## amorphous oxide of In and Zn in the atomic ratio 1:3, O atom (neighbours Zn at 2.03 Å (which has 5 O), In at 2.04 Å (5 O), Zn at 2.05 Å (4 O), Zn at 2.11 Å (4 O); 2.87 Å from the defect) at interstitial H (charge -1; as H on metal; nearest metals Zn at 1.7 Å, Zn at 1.8 Å, In at 2.7 Å, Zn at 2.7 Å and Zn at 2.9 Å)
r2SCAN results
remark: such values missed their lab check; a learned potential made the glass; usually not the lowest form at this charge; the sign means little, as η is near 1
C_Q(¹⁷O): 2.19 MHz
asymmetry parameter η of the electric field gradient tensor: 0.94

## gaseous Ti(NMe2)3⁻, triplet, anion of: tris(dimethylamido)titanium
ωB97M-V//ωB97X-D3(BJ) results
remark: the singlet is spin-contaminated, so the true gap may differ much; a ground state's spin is unsure
ΔE(triplet → singlet) excluding zero-point energy: 0.08 eV

## h-BN-like AlN with 16.7% Y substitution on the cation sublattice, layers constrained to be planar, on a wurtzite-phase (0001) template at +2% epitaxial strain, single quasirandom Al₄₀Y₈N₄₈ supercell
r2SCAN results
remark: not checked against measurements
energy above the wurtzite film: 283.3 meV per formula unit

## (100) surface of Si₀.₅Ge₀.₅ in the 2×1 reconstruction with one H at each end of every dimer, etch step (*Si)2SiF2 + HF(g) → (*Si)SiF3 + *SiH (HF breaking the Si-Si back bond; once the site has reacted with 1 HF), reactant geometry at Si: r(Si–F) = 1.60, 1.61 Å and r(Si–Si) = 2.34, 2.35 Å, scissile bond 2.35 Å, A_cell = 1.22 nm²
HSE06-D3(BJ)//r2SCAN+rVV10 with a CCSD(T) cluster correction results
remark: r2SCAN+rVV10 missed its lab check on barriers; a lower path may exist; one random arrangement of the alloy
barrier height ΔE‡ above the adsorbed pre-reaction complex: 1.92 eV
saddle-point energy relative to the separated-reactant asymptote: 1.68 eV
reverse barrier height: 2.95 eV